GGA-PBEsol gives Al2 Fe1 Mn1 in Fm$\bar{3}$m a frequency of the lowest Γ-point optical mode (negative values denote imaginary frequencies) of 212.4 cm^-1.